DFT results

Crystal & Case & Theory & Remark & Result \\
\hline
reaction Rh(acac)(cod)* → Rh(cyclo[CH2CH2CHCHCH2CHCHCH])(acac)* + H* on Rh(211) precovered with 7.9 O per nm² & 1.78 nm² cell, acac: acetylacetonate, cod: 1,5-cyclooctadiene & rev-vdW-DF2 & this method missed its lab check on clean surfaces' barriers; the barrier may be too high, as the path starts above the reactants' lowest state; the surface itself rearranges; any barrier to entering the layer is left out & saddle-point energy with respect to the gaseous reactant -0.50 eV \\
(CH3)2NNH2* dissociation to CH3N(CH2)NH2* + H* on CH2CHCH2/Ru(0001) with 2.9 CH2CHCH2 species/nm² & slab area 1.02 × 10⁻¹⁴ cm² per cell & optB88-vdW//rev-vdW-DF2 & the same calculation in rev-vdW-DF2 missed its lab check on clean surfaces' barriers; any barrier to entering the layer is left out & saddle-point energy with respect to the gaseous reactant -0.32 eV \\
reaction Pt(CH3)2(CO)2* → Pt(CH2)(CH3)(CO)2* + H* on Si-terminated PtSi(011) (axes b < a < c) precovered with 2.5 H per nm² & slab area 1.58 × 10⁻¹⁴ cm² per cell & rev-vdW-DF2 & this method missed its lab check on clean surfaces' barriers & saddle-point energy with respect to the gaseous reactant 0.01 eV; coverage-induced shift of the transition-state energy from its clean-surface value, both relative to the gas phase 0.70 eV \\
WCl5(a) → WCl4(a) + Cl(a) on Si-terminated t-WSi2(112) predosed to a coverage of 5.6 I atoms/nm² & slab area 1.24 × 10⁻¹⁴ cm² per cell & optB88-vdW//rev-vdW-DF2 & the same calculation in rev-vdW-DF2 missed its lab check on clean surfaces' barriers; the layer has a lower arrangement that the search missed; the surface itself rearranges; the layer rearranges into a higher form than its reference, and a lower one may exist; may include a further rebuilding of the surface; any barrier to entering the layer is left out & saddle-point energy with respect to the gaseous reactant -0.42 eV \\
reaction Ir(CH2CHCHCH2)(Cp)* → Ir(CH2CHCHCH2)* + (Cp)* on Ir(211) precovered with 7.7 O per nm² & slab area 1.82 × 10⁻¹⁴ cm² per cell & RPBE//rev-vdW-DF2 & the barrier may be too high, as the path starts above the reactants' lowest state; DFT didn't follow the whole path & saddle-point energy with respect to the gaseous reactant 3.32 eV \\
the reaction AlH3(N(CH3)3)* → AlH2(N(CH3)3)* + H* on Al-terminated RuAl(100) precovered with 2.5 (EtCp) per nm² & 1.61 nm² cell & optB88-vdW//rev-vdW-DF2 & the same calculation in rev-vdW-DF2 missed its lab check on clean surfaces' barriers; the layer rearranges into a higher form than its reference, and a lower one may exist; the search may have missed a lower arrangement of the layer; any barrier to entering the layer is left out & saddle-point energy with respect to the gaseous reactant -0.15 eV \\
Si3H8(a) → SiH3SiHSiH3(a) + H(a) on Si-terminated t-MoSi2(112) predosed to a coverage of 14.5 F atoms/nm² & slab area 1.24 × 10⁻¹⁴ cm² per cell & RPBE//rev-vdW-DF2 & the layer has a lower arrangement that the search missed; the surface itself rearranges; counts from the reactant's rearranged layer; may include a further rebuilding of the surface & saddle-point energy with respect to the gaseous reactant 1.98 eV; coverage-induced shift of the transition-state energy from its clean-surface value, both relative to the gas phase 1.28 eV \\
the reaction ScCp3* → Sc(cyclo[CCHCHCHCH])Cp2* + H* on Al/Sc-terminated Al3Sc(111) precovered with 6.9 H per nm² & 2.03 nm² cell & r²SCAN+rVV10//rev-vdW-DF2 & the same calculation in rev-vdW-DF2 missed its lab check on clean surfaces' barriers; the surface itself rearranges; the search may have missed a lower arrangement of the layer; any barrier to entering the layer is left out; only an estimate, as no saddle converged & saddle-point energy with respect to the gaseous reactant -0.23 eV \\
elementary step HCHO(ads) → HCO(ads) + H(ads) on Mo(110) at a toluene precoverage of 1.1 nm⁻² & slab area 1.75 × 10⁻¹⁴ cm² per cell & r²SCAN+rVV10//rev-vdW-DF2 & the same calculation in rev-vdW-DF2 missed its lab check on clean surfaces' barriers; any barrier to entering the layer is left out & saddle-point energy with respect to the gaseous reactant -2.27 eV \\
reaction Si2H6* → SiH3SiH2* + H* on Si-terminated MnP-type RhSi(011) (axes b < a < c) precovered with 4.4 PF3 per nm² & slab area 1.58 × 10⁻¹⁴ cm² per cell & rev-vdW-DF2 & this method missed its lab check on clean surfaces' barriers; any barrier to entering the layer is left out & saddle-point energy with respect to the gaseous reactant -0.21 eV \\
H transfer to the surface (Si3H8* → SiH3SiH2SiH2* + H*) on the Si-terminated NbSi2(10-12) slab with a preadsorbed F layer of 16.3 atoms nm⁻² & slab area 1.53 × 10⁻¹⁴ cm² per cell & r²SCAN+rVV10//rev-vdW-DF2 & the same calculation in rev-vdW-DF2 missed its lab check on clean surfaces' barriers; the layer has a lower arrangement that the search missed; the barrier may be far too high, as the path may not begin at the reactant's lowest pose; the surface itself rearranges; counts from the reactant's rearranged layer; the top may be too high, as its layer is in a higher form than the reactant's; may include a further rebuilding of the surface & saddle-point energy with respect to the gaseous reactant 1.65 eV \\
SiH3N(CH3)2* → SiH2N(CH3)2* + H* step on Si-terminated NiSi2(111) at a CO precoverage of 7.8 nm⁻² & slab area 1.15 × 10⁻¹⁴ cm² per cell & optB88-vdW//rev-vdW-DF2 & the same calculation in rev-vdW-DF2 missed its lab check on clean surfaces' barriers; the layer has a lower arrangement that the search missed; the layer is metastable; any barrier to entering the layer is left out & saddle-point energy with respect to the gaseous reactant 0.02 eV \\